First-principles data

Formula & Space group & Case & Theory & Remark & Result \\
\hline
tin–xenon neutral-atom pair in isolation & - & lowest-energy state found, with respect to the isolated atoms & scalar-relativistic LDA & not checked against measurements & V(r = 0.8 Å) 764.7 eV; V(r = 0.9 Å) 487.4 eV; V(r = 1 Å) 311.7 eV; V(r = 1.1 Å) 203.3 eV; V(r = 1.2 Å) 136.0 eV; V(r = 1.3 Å) 93.05 eV \\
InGaZnO$_4$ (indium gallium zinc oxide) & P2/m, No. 10 & point defect Hf$_{In}$, Ga and Zn ordered in rows, charge +1, on the In site with 6 O at 2.17 to 2.23 Å, atom: O with 1 Ga at 1.88 Å, 2 Zn at 2.00 Å and 1 Hf at 2.33 Å, 2.3 Å from the defect & r2SCAN ΔSCF & such values missed their lab check & O 1s BE shift referenced to the same crystallographic site in the pristine host 0.37 eV; O 1s core-level binding energy shift relative to the average over O sites in the perfect crystal 0.45 eV; initial-state contribution to the O 1s core-level shift relative to the same site in the perfect crystal 0.40 eV; final-state term of the O 1s CLS (referenced to the equivalent site in the defect-free bulk) -0.03 eV \\
amorphous SiO$_2$ film with W(110) top and bottom electrodes and 1.8 × 10¹⁴ cm⁻² of extra oxygen & - & Si atom (bonded to 4 O at 1.60 to 1.62 Å; 4.6 Å into the amorphous SiO2 from the electrode's outer plane) in a stack & PBEsol ΔSCF on r2SCAN geometries & atoms' shifts narrowly missed their lab check; one small model of the interface; the stack has a lower, rebuilt form; the oxide's binding energies are probably too high & E$_B$(Si 2p) relative to E$_F$, calibrated to one measured peak 103.23 eV \\
two-step (AB) thermal ALD of Co on single-crystal Co(0001), A = CoCl$_2$, B = H$_2$ & - & doses: 10 Pa for 2 s then 100 Pa for 10 s, with 5 s purges & a mean-field microkinetic model on rev-vdW-DF2 (worse than guessing on published processes) & this model missed its lab check; growth may be false or begin too cold, as the functionals may put it too far downhill; the precursor would condense; the film may be impure & maximum deposition temperature within the ALD window, scanned from 50 to 400 °C 300 °C \\
Ti$_5$Si$_3$(0001) surface (Si/Ti-terminated) containing one Ti_Si defect at a depth of 5.1 Å & - & - & RPBE on rescaled rev-vdW-DF2 geometries & the same calculation in rev-vdW-DF2 missed its lab check on pure metals & substitutional formation energy E$_{form}$ (Ti supplied by solid titanium, Si removed to solid silicon) 3.00 eV \\
Nb$_2$N (niobium subnitride) & P$\bar{3}$1m, No. 162 & point defect Mo$_{Nb}$ & RPBE on r2SCAN geometries & not checked against measurements & E$_{sol}$(Mo), μ_Mo = E$_{bulk}$(Mo), μ_Nb = E$_{bulk}$(Nb) 0.99 eV \\
NiAl & Pm-3m & Ti on Al's site, CsCl type structure, 108-site supercell & r²SCAN & - & magnetic moment on the Ti atom 0.00 Bohr magnetons \\
amorphous Ga$_2$O$_3$ & - & Ga atom (neighbours O at 1.87, 1.91, 1.94, 1.96 and 2.05 Å; nearest metal Ga at 2.93 Å; 2.72 Å from the defect) at interstitial H (charge +1; as a hydroxyl; nearest metals Ga at 2.4 Å, Ga at 2.5 Å, Ga at 2.5 Å, Ga at 2.7 Å and Ga at 2.8 Å) & r²SCAN & such values missed their lab check; a learned potential made the glass & ⁷¹Ga quadrupolar coupling constant C_Q -7.9 MHz; η$_Q$ 0.89 \\
wet chemical oxidation of the Si-Si bond in silicon (cluster model Si(SiH$_3$)$_2$(OH)-SiH$_3$) by aqueous HO$_2$⁻ & - & stepwise oxidation mechanism, 3 additional explicit waters, etchant concentration 1 mol/L & ωB97M-V/C-PCM//B3LYP-D4 & this method missed its lab check; the change with temperature is unreliable & decadic logarithm of the Eyring–Polanyi rate per bond in s⁻¹ at 80 °C with etchant at 1 mol dm⁻³ 8.2 \\
GaN (gallium mononitride) & - & nearest-neighbor V$_{Ga}$–Sn$_{Ga}$ pair, spin state with total moment 1 μB for defect charge -1 and 0 μB for defect charge -2 & HSE & - & ΔQ (-1/-2) 1.65 amu^½ Å; ΔR$_{max}$ between charge states -1 and -2 0.10 Å \\
amorphous In-Ga-Zn oxide (In:Ga:Zn = 3:1:1) & - & O atom (bonded to 3 In and 1 Ga at 1.93 to 2.35 Å) (the higher in coupling of 2 such), defect-free, quenched sample 2 & r2SCAN with semicore states & such values missed their lab check; a learned potential made the glass; the sign means little, as η is near 1 & oxygen-17 quadrupolar coupling C_Q 1.11 MHz \\
gas-phase reaction TaCl4(OtBu) → TaCl4 + OtBu & - & - & a collision-limit estimate on ωB97M-V//PBE0-D3(BJ) & not checked against measurements & upper-limit estimate of log10(k$_∞$ / s⁻¹) at T = 200 °C -24.2; upper-limit estimate of log10(k$_∞$ / s⁻¹) at T = 300 °C -16.5; upper-limit estimate of log10(k$_∞$ / s⁻¹) at T = 400 °C -11.2 \\
In-Ga-Zn oxide (amorphous, 3:1:2 metal atomic ratio) & - & Zn atom (bonded to 4 O; 2.33 Å from the defect) at interstitial H (charge -1; as a hydroxyl; nearest metals Zn at 2.3 Å, Zn at 2.5 Å, In at 2.6 Å, In at 2.6 Å and In at 2.9 Å) & r²SCAN & such values missed their lab check; a learned potential made the glass; it may ionize in a larger cell; metals trap two of the electrons, and in HSE06 such forms are almost never as stable as charge +1 & electric quadrupole interaction constant C_Q(⁶⁷Zn) 17.0 MHz; η$_Q$ 0.76 \\
fragmentation of surface-bound Al(N(CH$_3$)$_2$)3Cl into Al(N(CH$_3$)$_2$)2Cl and N(CH$_3$)$_2$ adsorbates on the aluminum-terminated (100) face of RuAl & - & - & rev-vdW-DF2 & this method missed its lab check & intrinsic activation energy of the surface step, from the adsorbed reactant 0.62 eV \\
the gas-phase dissociative ionization e⁻ + Te(NCO)2 → Te(NCO)⁺ + NCO + 2 e⁻ & - & - & r2SCAN-D4//ωB97X-D3(BJ) & not checked against measurements & reaction threshold energy from thermochemistry at 0 K 11.02 eV \\
amorphous SiO2 with 4.1 OH per nm² & - & reaction Mo(CO)6 → Mo(CO)5* + CO at a full inhibitor layer of butyltrihydroxysilane (bound by Si(nBu)(OH)3 + H* → SiC4H11O2* + H2O; 2.8 per nm²), less one molecule per cell,, 1.45 nm² cell & ωB97M-V//r2SCAN+rVV10 & not checked against measurements; an unconfirmed saddle; one patch of a glass that a learned potential made; the slab has a lower form & transition-state energy referenced to the reactants at infinite separation 0.47 eV; reaction barrier from the adsorbed state 1.33 eV; inhibitor-induced shift in transition-state energy (inhibited minus uninhibited surface, each at its best site) 0.25 eV \\
amorphous hydrogenated silicon carbonitride (a-SiCN:H) containing 39 at.% hydrogen (Si$_{36}$N$_{22}$C$_{28}$H$_{54}$ model) & - & reaction Si-CH3 + H2O → Si-OH + CH4 of one molecule with one Si-CH3 bond, at the saddle point for one representative bond, initial d(Si–C) = 1.87 Å, attacked Si bound to 2 N + 2 C, leaving C to 3 H + 1 Si, initial angles to the bond at C = 110°, 111°, 113° & r2SCAN+rVV10 & the glass is a bond-switching model & imaginary wavenumber ν̃‡ with the spectator glass atoms fixed 963 1/cm; Si–C distance (attacked atom to leaving atom) 2.28 Å; Si(attacked)–O(molecule) distance 2.01 Å; r(O_mol···H_transferred) 1.29 Å; leaving C–transferred H separation 1.30 Å \\
O interstitial in amorphous In$_2$O$_3$ & - & peroxide dumbbell when relaxed at charge 0, O–In bonds of 2.13/2.21 Å at one end and 2.18/2.28 Å at the other, ε$_F$ at CBM, vs. ½O$_2$ & DD-PBE0 & a learned potential made the glass; not checked against measurements, and a related check on crystals missed; one site in one model & energy of formation for charge state 0 0.64 eV; energy of formation for charge state -2 -0.52 eV \\
Ga-doped 4H-SiC (P6₃mc, 3.0×10²¹ cm⁻³, 6.25% of C sites substituted) & - & ordered neutral h-site dopants, 4 Si neighbors, undoped-host lattice (r2SCAN), site sym. 3m, w/o SOC & TASK on r2SCAN geometries & not checked against measurements; another form is close in energy, and other methods may prefer it; the valence band edge is ill-defined & calculated mean energy of the lowest majority-spin impurity band in the gap (above the valence band edge) 0.91 eV; calculated bottom of the lowest majority-spin impurity band in the gap (above the valence band edge) 0.48 eV; calculated top of the lowest majority-spin impurity band in the gap (above the valence band edge) 2.47 eV; occupied fraction of the lowest majority-spin defect band in the energy gap 97 %; share on Ga of the lowest majority-spin impurity band in the gap 34 %; share on Ga's neighbors of the lowest majority-spin impurity band in the gap 26 % \\
gas-phase reaction GaMe3 + NH3 → GaMe2(NH2) + CH4 & - & - & PBE0-D3(BJ) & not checked against measurements; the barrier from the reactants' complex may be much higher & enthalpy of activation, ΔH‡, at T = 298 K for a single step, with separated reactants as the zero of enthalpy 58.9 kJ/mol; ΔS$_{act}$ at 298 K, 1 bar (one step, reactants at infinite separation) -153 J/(mol K) \\
[Zn(H$_2$O)$_6$]^2+ + NH$_3$ <=> [Zn(NH$_3$)(H$_2$O)$_5$]^2+ + H$_2$O (aqueous) & - & - & DLPNO-CCSD(T)/CBS//B3LYP-D4 plus ωB97M-V/SMD solvation with no outer waters & the same calculation in ωB97M-V/SMD missed its lab check; the method's mean absolute error on like measurements is 9.5 log units & log10 of the complex formation constant at 25 °C 5.4 \\
In-Ga-Zn oxide (amorphous, 2:1:1 metal atomic ratio) & - & Zn atom (neighbours O at 1.89, 1.93, 2.03, 2.13 and 2.34 Å; nearest metal Ga at 2.86 Å; 4.34 Å from the defect) at interstitial H (charge 0; as H on metal; nearest metals Ga at 1.9 Å, Zn at 2.6 Å, Ga at 2.7 Å, Ga at 2.8 Å and In at 2.9 Å) & LAK on r2SCAN geometries & a learned potential made the glass; this form is never the stable one in HSE06 & s-orbital spin population in the atom's PAW sphere -0.002 electrons; on-site p spin magnetisation within the PAW radius 0.000 electrons; atomic d spin population ρ$_d$ within the PAW radius 0.008 electrons \\
clean β-Si$_3$N$_4$(0001) surface & - & C atom (bonded to 3 H, and to Si of the surface) of intact adsorbed InMe3, adsorbate coverage of 0.67 per nm² & PBEsol ΔSCF on r2SCAN+rVV10 geometries & its lab check passed, but had no case like this; the surface is metastable, as it has a lower form; partly dissociated, with a bond stretched by over 18%; at best metastable, as a reacted form is lower & C 1s core ionization energy (relative to the vacuum level of the surface with no adsorbate, calibrated using one experimental peak) 289.75 eV \\
zinc blende AlN with B on 25% of the cation sites & - & stress-free, one quasi-random Al36B12N48 cell & r²SCAN & not checked against measurements & energy relative to the wurtzite phase 21.3 meV per formula unit \\
gas-phase dissociative ionization e⁻ + NiCl2(py) → NiCl2 + pyridine⁺ + 2 e⁻ & - & py: pyridine & ωB97M-V//ωB97X-D3(BJ) & not checked against measurements & reaction threshold energy from thermochemistry at 0 K 10.50 eV \\
titanium–lead neutral-atom pair in isolation & - & lowest-energy spin-unrestricted solution found & scalar-relativistic Hartree-Fock & unlike r2SCAN's & net number of unpaired electrons at 1.2 Å 4; net number of unpaired electrons at 1.3 Å 4; net number of unpaired electrons at 1.4 Å 4 \\
V/1H-NbS$_2$ free-standing monolayer with one S2 double vacancy, both S atoms of a column removed (one V atom) & - & - & RPBE on rev-vdW-DF2 geometries & the same calculation in r2SCAN+rVV10 missed its lab check; a lower state that displaces an atom of the sheet isn't counted; a site away from the opening is lower & binding energy at the most stable site, relative to the free atom (positive = bound) 4.58 eV; energy relative to an adatom on the pristine sheet at its deepest site 0.49 eV \\
tetragonal Hf$_{0.5}$Zr$_{0.5}$O$_2$ (P42/nmc) with cation sites 6.25% occupied by Si and O sites 3.12% vacant, uncompensated & - & 0 GPa, Hf$_{15}$Zr$_{15}$Si$_2$O$_{62}$ quasirandom supercell, single configuration & r2SCAN+rVV10 & the tetragonal cell is distorted, and is tetragonal only on average & average QTAIM atomic charge of Si 2.56 e; average QTAIM atomic charge of Hf 2.73 e; average QTAIM atomic charge of Zr 2.62 e; average QTAIM atomic charge of O -1.38 e \\
bond scission of adsorbed SiHF$_2$ that gives SiF$_2$* and H* on molybdenum (321) & - & - & r2SCAN+rVV10//rev-vdW-DF2 & the same calculation in rev-vdW-DF2 missed its lab check & intrinsic activation energy of the surface step, from the adsorbed reactant 0.17 eV \\
(3-aminopropyl)triethoxysilane adsorbed on TiN(111), with a full layer of O in the places of the next N, and H on one O in three & - & associative (non-dissociative) adsorption at 0.62 nm⁻² & r2SCAN+rVV10 & an idealized termination; at best metastable, as a reacted form is lower in r2SCAN+rVV10 & net Bader charge of the adsorbate 0.18 e; work function shift upon adsorption -0.59 eV \\
gaseous Al(acac)3 & - & acac: acetylacetonato & PBE0-D3(BJ) & - & molecular dipole moment 0.29 D; orbital energy of the HOMO -6.42 eV; calculated HOMO-LUMO energy gap 5.24 eV; zero-point vibrational energy 897.3 kJ/mol; standard absolute molar entropy, 298 K 687 J/(mol K); ω of the strongest IR band (harmonic) 1664 1/cm \\
Si (elemental silicon) & - & point defect Li$_{i}$, q = +1 & PBEsol (partly with r2SCAN force constants) + T-matrix & not checked against measurements & ν$_{res}$ for phonon scattering 6.4 THz \\